compound & system & functional & remark & change in vacuum level on adsorption (after minus before) [eV] \\
\hline
α-cristobalite SiO2(101) with 2.4 OSiMe3 and 2.4 OH per nm² & intact adsorbed MeSO3H, coverage 0.61 per nm² & r2SCAN on r2SCAN+rVV10 geometries & one of several forms of this termination & 0.08 \\